Calculated properties

Q: What does CCSD(T)//PBE0-D3(BJ) give for the gas-phase reaction BF3(NHMe2) → BF3 + HNMe2?
A: The enthalpy of bond dissociation at 298 K is 119.3 kJ/mol.

Task: estimate the PBEsol ΔSCF on r2SCAN+rVV10 geometries result for a C atom (bonded to F, and to 3 Rh of the surface) of intact adsorbed CF on clean Rh(111) (adsorbed at an areal density of 1.01/nm²) (remark: its lab check passed, but had no case like this).
Answer: C 1s XPS peak position on a Fermi-referenced binding-energy scale calibrated with one measured line 285.63 eV

Task: estimate the ωB97M(2)//PBE0-D3(BJ) result for the gas-phase reaction ReO3(OiPr) → ReO3 + OiPr (remark: not checked against measurements).
Answer: enthalpy of bond dissociation at 298 K 421.3 kJ/mol

Task: estimate the rev-vdW-DF2 result for the reaction Ta(HBr)N* → TaN* + HBr* on N-terminated ε-TaN(10-11) (remark: this method puts whole depositions too far uphill).
Answer: energy change of the surface reaction, each species adsorbed on its own -0.22 eV